formula & case & method & remark & result \\
\hline
tetragonal SnO2 (P42/mnm) with 2.08% of the O atoms replaced by Br (1.1×10²¹ cm⁻³) & periodic array of neutral dopants, at the undoped r2SCAN lattice, site symmetry m, no spin-orbit coupling & DFT (r2SCAN) & not checked against measurements; another form is close in energy, and other methods may prefer it & rms electron–impurity matrix element times supercell volume at momentum transfer 0.65 Å⁻¹, 1.50 eV from the band edge 62 eV Å³ \\
C54-TiSi2(001)/C54-TiSi2(001) interface containing Cl at an areal density of 6.8 × 10¹⁴ atoms/cm² & listed from the bottom up, close-packed rows parallel, with a the shortest axis and c the longest & PBEsol + Landauer transport & the same calculation in r2SCAN missed its lab check on sharp joins of pure metals; an idealized interface; a lower structure may exist & areal resistance 11.3 fΩ m²; ⟨R⟩, average electron reflection probability 85.8 %; Landauer conductance per unit area 0.07619 ×10¹⁵ S/m² \\
gas-phase electron-impact dissociative ionization SiF3(OH) + e⁻ → OH⁺ + SiF3 + 2e⁻ & - & B2GP-PLYP-D3(BJ)//ωB97X-D3(BJ) & not checked against measurements & thermochemical threshold at 0 K 18.81 eV \\
splitting of a free SiH2FI molecule into neutral SiH2F and I fragments & - & CCSD(T)//ωB97X-D3(BJ) & not checked against measurements & bond cleavage energy at 0 K 3.25 eV \\
reaction Ni(PF3)4(g) + Si2Cl6(g) + 3 H2(g) → NiSi2(s) + 4 PF3(g) + 6 HCl(g) & - & ωB97M(2) with measured sublimation enthalpies and rev-vdW-DF2's formation energy of the solid & the same calculation in ωB97M-V missed its lab check & ΔHr at 298 K 6.88 eV \\
Cu(111) with adsorbed GeBr4 and no other surface species or termination layer & coverage 1.14 per nm², reacted: split into GeBr2 (on Cu) and 2 × Br (on Cu), 2 Br-Ge bonds opened & vdW-DF2 & the same calculation in r2SCAN+rVV10 missed its lab check & adsorption energy with surface reaction, referenced to the gas-phase molecule (exothermic negative) -2.52 eV \\
La2Si2O7 (amorphous) & reaction Si-O + H2O → Si-OH + H-O of one molecule with one Si-O bond, at one 1.59 Å bond picked for a low transition state, with the attacked Si bonded to 4 O, and the leaving O to 1 Si and 2 La at angles of 105° and 141° to the bond & PBE0-D3(BJ) on r2SCAN+rVV10 geometries & a learned potential made the glass; the attacked bond doesn't fully break & calculated band gap Eg of the simulation cell (Γ point, product) 7.00 eV \\
isolated Be⁰–Br⁰ atom pair & lowest electronic state found, classical scattering by the repulsive part of the potential, by centre-of-mass energy & scalar-relativistic LDA & not checked against measurements & diffusion cross-section Q⁽¹⁾ at E = 100 eV 2.16 Å²; diffusion cross-section Q⁽¹⁾ at E = 300 eV 1.10 Å²; diffusion cross-section Q⁽¹⁾ at E = 1000 eV 0.473 Å²; diffusion cross-section Q⁽¹⁾ at E = 3000 eV 0.180 Å² \\
reaction MoF6(g) + SiH4(g) → Mo(SiH3)F5(g) + HF(g) & - & PW6B95-D3(BJ) on a saddle from the learned potential OrbMol-v2 & not checked against measurements; DFT didn't confirm this saddle & singlet TS electronic energy with respect to the isolated reactants 169.7 kJ/mol \\
MoO2Cl2 adsorbed on aminated monoclinic HfO2(001), with 3.8 bridging NH2 and 3.8 bridging OH per nm² & coverage 0.95 per nm², intact & RPA@PBEsol//r2SCAN+rVV10 & not checked against measurements; the surface is metastable, as it has a lower form & ΔE_ads (negative means binding) -1.70 eV \\
c-indium sesquioxide & Ti–O defect pair (Ti_In–O_i), in its lowest form at each charge & DFT (r2SCAN) & not checked against measurements & ε(+1/-1) − Ev 1.39 eV; dε(+1/-1)/dP, referenced to the VBM 9 meV/GPa; pressure coefficient of EC − ε(+1/-1) 24 meV/GPa \\
wurtzite GaN with Li on 4.17% of the cation sites and Nb on 4.17% of the cation sites & stress-free, one quasi-random Ga44Li2Nb2N48 cell & hybrid DFT (HSE06) & not checked against measurements & longitudinal acoustic velocity along c (open circuit) 7.83 km/s \\